First-principles data

Au5 Ta1, film, in (10-10) orientation,, ~13 Å slab cut parallel to {11-20} of the hexagonal parent structure, with Hg occupying the outermost Au sites | rMS-RPBEl | average DOS within approximately ±0.2 eV of the Fermi level: 0.526 states/eV per atom
GaAl4P2Sb2As [C2] | MACE-MPA-0 (machine-learned potential) | formation enthalpy: -0.3 eV per atom
(100)-oriented Ga2 Pt2 Zn1 surface [#127], thickness t = 13.9 Å | HISS | theoretical Eg: 0.0 eV
Pd2Al [Pnma], Sb substituting for Pd (site 2 of 2), 1 in 16 | r2SCAN-L | average DOS within approximately ±0.4 eV of the Fermi level: 0.273 states/eV per atom
SnGeO4 [C2/m], neutral O vacancy (next to 1 Ge and 2 Sn), 36-atom cell | DD-r2SCANH | theoretical maximum bandgap in the neighbourhood of the Fermi energy: 4.147 eV | theoretical energy separation between the highest filled and lowest empty states: 4.147 eV
Y4SbP2Bi [P4/mmm] | hybrid DFT (HSE06) (remark: doubtful: it includes the strain energy of another functional's geometry) | formation enthalpy: -1.4 eV per atom
(110)-oriented Hg1 S3 Zn2 surface [#4], thickness t = 7.6 Å | hybrid DFT (HSE06) | average nearest-neighbor distance: 2.310 Å | film thickness (nucleus to nucleus): 7.022 Å | shortest interatomic contact: 2.237 Å
Al1 Mg4 Pd1, film, in (100) orientation,, ≈10 Å thick, Mg → In substitution at the outermost Mg sites | rev-vdW-DF2 | electron work function: 4.2 eV